Simulation summary

formula, functional, result
Si-terminated 3C-SiC(111) surface with 2/3 ML H and 1/3 ML OCH3 at a strain of +1%, PBEsol, grafting energy -0.224 eV per site
F on Ge(111) at −2% strain, our DFT code (LDA), grafting energy -0.0983 eV per site; ionisation potential 7.03 eV; electron affinity 7.03 eV
⅔ H + ⅓ Cl on Si(111) at +0.5% strain, PBEsol, grafting energy -0.233 eV per site
⅓ F + ⅓ H + ⅓ NC on diamond (111), PBEsol, grafting energy 0.747 eV per site
⅔ CH3 + ⅓ Br on Si(111) at −2% strain, VASP (PBE), grafting energy 0.0518 eV per site; electron affinity 4.02 eV
2:1 CN:As mixed monolayer on the carbon face of cubic (3C) SiC(111), PBEsol, grafting energy 0.257 eV per site
+1.5%-strained (111)-oriented diamond with a mixed 2:1 nitrogen/chlorine termination, PBEsol, grafting energy 1.04 eV per site
(111)-oriented diamond with surface coverages of ⅓ OH and ⅔ H under an applied strain of −3%, PBEsol, grafting energy 0.313 eV per site
⅔ H + ⅓ OH on Si(111) at +2% strain, PBEsol, grafting energy -0.154 eV per site
"CF3/As-modified Ge(111) (θ_CF3 = 2/3, θ_As = 1/3)", PBEsol, grafting energy 0.469 eV per site
Si(111) with mixed H/I/SH termination (1/3 ML each) under −2.5% strain, PBEsol, grafting energy -0.380 eV per site
C-terminated 3C-SiC(111) surface with 2/3 ML N and 1/3 ML CH3 at a strain of −0.5%, PBEsol, grafting energy -0.474 eV per site
Si(111) terminated with 2/3 ML CH3 and 1/3 ML SiH3 under −2.5% strain, PBEsol, grafting energy 0.286 eV per site
Si(111) with mixed H/I/SiH3 termination (1/3 ML each) under +0.5% strain, VASP (PBE), grafting energy -0.219 eV per site; ionisation potential 4.83 eV; electron affinity 4.29 eV
Ge(111)–CN (ε = +1.2%), our DFT code (LDA), grafting energy 0.273 eV per site; ionisation potential 8.85 eV; electron affinity 8.85 eV
⅔ CN + ⅓ As on the Si face of 3C-SiC(111) at −3% strain, PBEsol, grafting energy 0.569 eV per site